{"formula": "CoAl", "sg": "#221", "case": "one-dimensional strain normal to (100), laterally clamped", "xc": "r2SCAN meta-GGA", "remark": "run without spin, though a magnetic state lies lower at the highest stress; past the first instability in r2SCAN", "length of the most stretched Co–Co bond at 66% tensile strain [Å]": 4.681, "length of the most stretched Co–Co bond at 69% tensile strain [Å]": 4.765}
{"formula": "amorphous Ga-Zn mixed oxide with a molar Ga-to-Zn ratio of 5:1", "case": "O atom (of a hydroxyl; neighbours Ga at 1.89 Å (which has 5 O), Ga at 1.89 Å (4 O); H at 1.001 Å; 1.0 Å from the defect) at interstitial H (charge -1; as a hydroxyl; nearest metals Ga at 2.4 Å, Ga at 2.5 Å, Ga at 2.5 Å, Ga at 2.6 Å and Zn at 2.6 Å)", "xc": "LAK ΔSCF on r2SCAN geometries", "remark": "a learned potential made the glass; metals trap two of the electrons; includes a lasting rearrangement of the glass; without the cell's charged background, about 0.2 eV higher per unit of positive charge", "O 1s binding energy relative to the average for oxygen in the defect-free film [eV]": 1.37}